## Zr<sub>2</sub>Ge [I4/mmm, tetragonal], (100) facet, 5.8 Å slab
r2SCAN results
average nearest-neighbor distance: 2.810 Å
extent of the slab's atomic coordinates along the surface normal: 4.613 Å
separation of the closest pair of atoms: 2.714 Å

## LaRhAsO [P4/nmm, tetragonal], (100) facet, 8.2 Å slab
r2SCAN results
average nearest-neighbor distance: 2.338 Å
extent of the slab's atomic coordinates along the surface normal: 6.339 Å
separation of the closest pair of atoms: 2.292 Å

## nickel perrhenate [P-3m1, trigonal], 2D sheet, number of layers: 2
r²SCAN+rVV10 results
average nearest-neighbor distance: 1.746 Å
thickness excluding van der Waals radii: 12.88 Å
average interlayer spacing: 6.042 Å

## MoPtPdNi [P4mm], (110) surface, 3.8 Å film
r2SCAN results
average nearest-neighbor distance: 2.472 Å
extent of the slab's atomic coordinates along the surface normal: 2.001 Å
separation of the closest pair of atoms: 2.396 Å